compound & space group & system & functional & remark & result \\
\hline
CoNi$_2$Pt & I4/mmm & (100) slab, film thickness 3.6 Å & HSE06 & - & density of states N(E) averaged over approximately E$_F$ ± 0.2 eV 0.234 states/eV per atom; spin polarisation near the Fermi level 17.65 %; maximum spin magnetic moment on a single atom 2.477 μB \\
GaScTa & P4/nmm & (001) slab, film thickness 14.9 Å & PBEsol+SOC & doubtful & density of states N(E) averaged over approximately E$_F$ ± 0.2 eV 0.576 states/eV per atom \\
Mg2Si & P-62m & - & r²SCAN+rVV10 & - & density of states N(E) averaged over approximately E$_F$ ± 0.2 eV 0.192 states/eV per atom \\
Cu$_3$Pt$_2$ & P4$_2$/m & - & r2SCAN & - & density of states N(E) averaged over approximately E$_F$ ± 0.2 eV 0.523 states/eV per atom \\
AgAu$_2$CuSn$_2$ & Immm & - & LDA (VWN) & - & density of states N(E) averaged over approximately E$_F$ ± 0.2 eV 0.340 states/eV per atom \\
Au$_4$CaCd$_2$ & I4/mmm & (100) slab, film thickness 10.6 Å & v2-sregTM & doubtful & density of states N(E) averaged over approximately E$_F$ ± 0.2 eV 0.389 states/eV per atom \\
C$_4$Mo$_2$NbTi & C2/m & (010) slab, film thickness 6.1 Å & PBEsol & - & density of states N(E) averaged over approximately E$_F$ ± 0.2 eV 0.628 states/eV per atom \\
AlSi$_2$Zr$_2$ & C2/c & (010) slab, film thickness 5.2 Å & r2SCAN & - & density of states N(E) averaged over approximately E$_F$ ± 0.2 eV 0.500 states/eV per atom \\
PtRh$_2$V$_3$ & P4/mmm & (110) slab, film thickness 7.6 Å & HSEsol & - & density of states N(E) averaged over approximately E$_F$ ± 0.2 eV 0.743 states/eV per atom \\
AgPtRu$_2$ & R3m & (11$\bar{2}$0) slab, film thickness 4.1 Å & r2SCAN & - & density of states N(E) averaged over approximately E$_F$ ± 0.2 eV 1.323 states/eV per atom \\
CoHfInIr & F$\bar{4}$3m & (110) slab, film thickness 6.7 Å & r2SCAN & - & density of states N(E) averaged over approximately E$_F$ ± 0.2 eV 0.540 states/eV per atom; spin polarisation near the Fermi level -12.97 %; maximum spin magnetic moment on a single atom 1.373 μB \\
PScZr$_2$ & Cmcm & (001) slab, film thickness 12.5 Å & MS-PBEl & - & density of states N(E) averaged over approximately E$_F$ ± 0.2 eV 0.931 states/eV per atom \\